formula, space group, system, theory, lowest optical phonon at the zone centre (negative if imaginary) [cm⁻¹]
CuAg3Si2Se6, #1, at a pressure of 1 GPa, PBEsol, 26.44